[HSE06] TiNiCuZn [F-43m], point defect Fe_Cu, substitution level 1/8: energy of substitution = 0.6 eV
[LDA] TlCdInBr6 [P312] (remark: doubtful): electron band mass = 0.55 m_e
[PBEsol+DMFT] CoPt3 [Pm-3m], Ge substituting for Pt, 1 in 24: maximum dynamically screened moment of a d shell in the paramagnetic state = 1.645 μ_B, largest instantaneous d-shell magnetic moment = 1.923 μ_B
[TASK] B3N2P(100) surface [I-4m2], 5.5 Å thin film: electron affinity χ = 3.6 eV
[r2SCAN] GaAl3P2As2(11-20) surface [P3m1], 7.9 Å thin film: calculated min. direct gap = 2.089 eV
[PBEsol] Co3Cu2 [Cm], neutral point defect v_Co (site 6 of 6), 30-atom cell, Cu-rich growth conditions: formation energy E_f = 1.7 eV
[r2SCAN+SOC] MgTi2Pd9 [P4/mmm], neutral point defect v_Pd (site 1 of 4), calculated in a cell of 48 atoms: DOS near E_F (about ±0.4 eV) = 0.537 states/eV per atom
[SevenNet-0 (machine-learned potential)] Y5InSe4 [I4/m], neutral In-on-Y antisite (next to 2 In and 4 Se), 30-atom cell, from the pure elements: formation energy E_f = 1.4 eV
[SevenNet-0 (machine-learned potential)] Sc2RuZn4 [P4/nmm], point defect Cd_Zn, substitution level 1/16: energy of substitution = 0.4 eV
[PBEsol] NdCuGa3(100) surface [I4mm], 4.2 Å thin film: avg. NN distance r_NN = 2.587 Å, distance between the top and bottom atomic planes of the slab = 2.372 Å, closest atom–atom distance = 2.463 Å
[LDA] Hf4ZrS5Se5 [P3m1], point defect I_S (site 2 of 5), substitution level 1/15 (remark: doubtful): net μ_spin per cell = 0.008 μ_B, highest spin magnetic moment among all atomic sites = 0.001 μ_B
[HSE06] Ti2Co3Si [P63/mmc]: DOS near E_F (about ±0.4 eV) = 0.585 states/eV per atom